Calculated properties

Compound, Symmetry, Case, Functional, Remark, Highest optical phonon frequency at Γ [1/cm]
Hg₇S₂Se₃Te₂, R3m, -, PET-OMAD-S (machine-learned potential), without LO-TO splitting, 254
IrCu, Pm3̄m, -, HSE12, without LO-TO splitting, 259
SrCuSeF, P4/nmm, "+2% uniaxial strain along [110], other dimensions held", hybrid DFT (HSE06), without LO-TO splitting, 293
MgScCuSn, F4̄3m, -, hybrid DFT (HSE06), without LO-TO splitting, 222
L10 NiFe, P4/mmm, +3.6% shear strain between [001] and [100], MACE-MPA-0 (machine-learned potential), without LO-TO splitting, 256
Sc₂ZnAl, P4/mmm, +1% biaxial strain in the (110) plane, hybrid DFT (HSE06), without LO-TO splitting, 271
NiCuSn₄, P4/mmm, -, SevenNet-0 (machine-learned potential), without LO-TO splitting, 134
Sc₂SiGeS₆, R3, -, rVV10, without LO-TO splitting, 483
Ni₈SnGe, C2/m, on the lattice of Pd8SnGe, MACE-MPA-0 (machine-learned potential), without LO-TO splitting, 208
NbCoSi₂, P4/nmm, -, hybrid DFT (HSE06), without LO-TO splitting, 436
Fe5Ru, C2/m, -, DFT (r2SCAN), without LO-TO splitting, 306
Ba₃Ta₂O₈, R3̄m, -, DFT-PBEsol, without LO-TO splitting, 868
CoPt₃, C2/m, +3.6% biaxial strain in the (001) plane, PET-OMat-S (machine-learned potential), without LO-TO splitting, 190
Al₄S₄TeSe, Cm, -4.5% biaxial strain in the (100) plane, HSE06+D3(BJ), without LO-TO splitting, 557
TiNH, F4̄3m, +4.5% shear strain between [001] and [110], DFT (r2SCAN), without LO-TO splitting, 1244
Ni₂AuCu, P4/mmm, -, hybrid DFT (HSE06), doubtful; without LO-TO splitting, 211
B2 NiAl, Pm-3m, -2% uniaxial strain along [110], DFT-PBEsol, without LO-TO splitting, 319
SnHgS2, P3m1, -, DFT (r2SCAN), without LO-TO splitting, 350
HfTiN₂O, I4mm, -0.8% biaxial strain in the (110) plane, DFT (r2SCAN), without LO-TO splitting, 831
cadmium diarsenide, I4₁22, -0.8% uniaxial strain along [001], PET-OMAD-S (machine-learned potential), without LO-TO splitting, 248
SrAuAs, P6₃/mmc, -, DFT (r2SCAN), without LO-TO splitting, 158
Ag₂ZnCl₄, I4̄2m, -, GFN1-xTB (tight binding), without LO-TO splitting, 264
BaCa₂SeO₆, R3̄, "+2% biaxial strain in the (0001) plane, other dimensions held", DFT-PBEsol, without LO-TO splitting, 640
ilmenite-type zinc metagermanate, -, +3% biaxial strain in the (11-20) plane, DFT (r2SCAN), doubtful: a label or description may not fit the structure that was computed; without LO-TO splitting, 713